{"formula": "β-silicon nitride", "xc": "HSE06", "total magnetic moment per atom [Bohr magnetons per atom]": 0.0}
{"formula": "intermetallic BaLa8", "sg": "No. 147", "xc": "r2SCAN+rVV10", "remark": "the magnetic order is undecided", "total magnetic moment per atom [Bohr magnetons per atom]": 0.0}
{"formula": "AgGa6Br6Cl5", "sg": "P1", "xc": "rev-vdW-DF2", "total magnetic moment per atom [Bohr magnetons per atom]": 0.0}
{"formula": "SrY2HfSe6 (strontium yttrium hafnium selenide)", "sg": "No. 12", "xc": "r2SCAN+rVV10", "total magnetic moment per atom [Bohr magnetons per atom]": 0.0}
{"formula": "Ta5WCrC5 (tantalum tungsten chromium carbide)", "sg": "No. 129", "xc": "r²SCAN", "total magnetic moment per atom [Bohr magnetons per atom]": 0.0}
{"formula": "Na2LiAgP2O7", "sg": "C2221", "xc": "r2SCAN+rVV10", "total magnetic moment per atom [Bohr magnetons per atom]": 0.0}
{"formula": "ordered Sr0.5Ca0.5BeO2", "sg": "No. 4", "xc": "r2SCAN+rVV10", "total magnetic moment per atom [Bohr magnetons per atom]": 0.0}
{"formula": "rock-salt lanthanum nitride", "sg": "No. 225", "xc": "r²SCAN", "total magnetic moment per atom [Bohr magnetons per atom]": 0.0}
{"formula": "Cu2CdIn2Se5 (copper cadmium indium selenide)", "sg": "No. 8", "xc": "r2SCAN+rVV10", "total magnetic moment per atom [Bohr magnetons per atom]": 0.0}
{"formula": "Sc5Hg2B8 (scandium mercury boride)", "sg": "No. 164", "xc": "r²SCAN", "total magnetic moment per atom [Bohr magnetons per atom]": 0.0}
{"formula": "W2Re", "sg": "I4/mmm", "xc": "r²SCAN", "total magnetic moment per atom [Bohr magnetons per atom]": 0.0}
{"formula": "sodium calcium pyrophosphate", "sg": "No. 2", "xc": "r²SCAN", "total magnetic moment per atom [Bohr magnetons per atom]": 0.0}